Computed values

When Al2Ga3As4Sb (#44) is calculated with r2SCAN, the hole mass (harmonic mean over directions) is 0.146 m_e.
When the (11-20) surface of AlBN2 (R3m) (4.3 Å film) is calculated with HSE06@PBE, the calculated band gap is 2.43 eV.
When face-centered cubic Ir (111) (t_film = 11.2 Å) is calculated with BLYP (remark: doubtful: it includes the strain energy of another functional's geometry), the surface energy is 1.50 J/m².
When Sn2S3Se (#8) is calculated with PET-OMAD-S+D3(BJ) (machine-learned potential), the energy of formation is -0.53 eV per atom.
When a 2D sheet of ZrTe2 (#164) (1-layer slab) is calculated with WC, the work function is 4.95 eV.
We ran r2SCAN on SnGe5 (Imm2) (remark: doubtful: it includes the strain energy of another functional's geometry) and found that its energy of formation is 0.03 eV per atom.
We ran PBEsol on the (001) surface of CrNb2CN2 (Immm) (13.8 Å film) and found that its surface energy is 2.02 J/m².
We ran revPBE on substitutional P on the N site (P_{N}) in zinc-blende GaN (#216) (1 of 16 replaced) and found that its calculated widest gap near the Fermi level is 1.285 eV and its calculated gap between filled and empty levels is 1.285 eV. Measurements on undoped GaN (zincblende, F-43m) find a band gap of 3.3 eV (0 K).
We ran PBEsol on Zn9Sn2MgO12 (#157) and found that its energy of formation is -1.46 eV per atom.
We ran MACE-MPA-0+D3(BJ) (machine-learned potential) on rhombohedral In2O3 (0001) (t_film = 7.4 Å) and found that its surface energy is 1.38 J/m².
We ran PBE on substitutional Fe on the Zn site (Fe_{Zn}) (site 2 of 5) in Zn5CdO6 (#156) (1 of 15 replaced) and found that its lattice constant a is 3.325 Å, its lattice constant c is 16.36 Å, its mean distance from the doped site to its 4 nearest neighbours is 1.972 Å and its change in volume per atom is 0.395 %.
We ran PBEsol on BaSr3Si4N8 (Cm) and found that its mean distance from Ba to its 6 nearest neighbours is 2.805 Å and its mean distance from Sr to its 6 nearest neighbours is 2.770 Å.
We ran SevenNet-0 (machine-learned potential) on MnMg2B6 (#12) and found that its volume is 8.4 Å³ per atom.
When TiSiC2 (11-20) (#156) (t_film = 4.8 Å) is calculated with PBE, the work function is 4.17 eV.
When CuBiSeO (#129) is calculated with LDA+U, the calculated smallest direct gap is 0.447 eV.
When YVSi2S2 (P4mm) is calculated with PBEsol, the net moment is 0.04 μB per atom.
When the (110) surface of FeCo4 (I4/mmm) (5.2 Å film) is calculated with PBEsol, the density of states within about 0.2 eV of the Fermi level is 1.259 states/eV per atom, the spin polarisation near the Fermi level is -74.96 % and the largest spin moment on one atom is 2.832 μB.
We ran PBEsol on Al4NiTi (010) (#38) (t_film = 5.9 Å) and found that its work function is 4.29 eV.
We ran PBEsol on ZrO2 (Pnma) and found that its lattice constant a is 6.463 Å, its lattice constant b is 3.997 Å, its lattice constant c is 9.652 Å, its density is 3.282 g/cm³, its mean distance to the nearest neighbour is 1.985 Å and its shortest distance between two atoms is 1.941 Å. Experimentally, ZrO2 (phase not stated) has a density of 5.7 g/cm³ (298 K).
When substitutional Mn on the Si site (Mn_{Si}) (next to 4 C) in Ge2SiC (#156) (1 of 8 replaced) is calculated with rSCAN, the density of states within about 0.4 eV of the Fermi level is 0.132 states/eV per atom, the spin polarisation near the Fermi level is 25.64 %, the net spin moment of the cell is 4.696 μB and the largest spin moment on one atom is 4.010 μB.
When Ga2In3P4As (#160) is calculated with PBE, the volume is 24.8 Å³ per atom.
We ran PBEsol on YInAl10N12 (P-1) (remark: doubtful: it includes the strain energy of another functional's geometry) and found that its energy of mixing from YAl5N6 and InAl5N6 in the C2/m structure is -5.441 meV/atom.
When a (110) thin film of GaZnNi2 (about 8 Å thick, with lead in place of the outermost gallium) is calculated with PBEsol, the density of states within about 0.2 eV of the Fermi level is 0.586 states/eV per atom.
We ran LDA on GaBP2 (100) (#115) (t_film = 15.8 Å) (remark: doubtful: it includes the strain energy of another functional's geometry) and found that its surface energy is 1.17 J/m².
When the (100) surface of β-Sn (I41/amd) (14.8 Å film) is calculated with LDA (remark: doubtful: it includes the strain energy of another functional's geometry), the surface energy is 0.64 J/m². Experiment gives Sn (I41/amd) a mean surface energy of 0.685 J/m² (at the melting point).
We ran PBEsol on Zn2Mg3CdO6 (#1) and found that its hole mass (harmonic mean over directions) is 0.941 m_e and its energy of mixing from CdZn5O6 and CdMg5O6 in the R3 structure is -3.927 meV/atom.
We ran r2SCAN on substitutional Zn on the Ga site (Zn_{Ga}) in Al2GaScN4 (#6) (1 of 4 replaced) and found that its lattice constant a is 5.188 Å, its lattice constant b is 3.234 Å, its lattice constant c is 5.547 Å, its mean distance from the doped site to its 4 nearest neighbours is 1.996 Å and its change in volume per atom is 0.262 %.
When In2GaAlSb3As (Amm2) is calculated with PBE+D3(BJ), the energy of mixing from In2GaAlSb4 and In2GaAlAs4 in the Pmm2 structure is 10.60 meV/atom.
We ran PBE on a neutral vacant Ga site (Va_{Ga}) (site 1 of 3) in AlGaN2 (#8) (cell size N_atoms = 36) and found that its net spin moment of the cell is 3 μB and its largest spin moment on one atom is 0.227 μB.
When Al2Ga2InAs5 (010) (#8) (t_film = 6.2 Å) is calculated with PBE, the mean distance to the nearest neighbour is 2.492 Å, the distance between the film's outermost nuclei is 4.834 Å and the shortest distance between two atoms is 2.447 Å.
We ran PBEsol on a neutral vacant N site (Va_{N}) (next to 4 Ti and 2 Zr) in ZrTiN2 (#123) (cell size N_atoms = 32) and found that its mean outward shift of the defect site's first shell of neighbours is 0.120 Å and its largest shift of a host atom is 0.157 Å.
We ran HSE06@PBE on Al2Ga5PAs6 (#8) and found that its calculated widest gap near the Fermi level is 1.647 eV and its calculated gap between filled and empty levels is 1.647 eV.